First-principles data

Within harmonic transition-state theory on r2SCAN+rVV10//rev-vdW-DF2, the reaction MoO2Cl2* → MoOCl2* + O* on Mo(321) precovered with 10.8 H per nm² (1.11 nm² cell) (remark: the same calculation in rev-vdW-DF2 missed its lab check on clean surfaces' barriers; the layer rearranges into a higher form than its reference, and a lower one may exist; may be too fast, as any rise to the separated fragments isn't counted) is found to have a log10 of the unblocked reaction probability per gas-surface encounter at 300 °C (no blocking by the layer) of 0.0.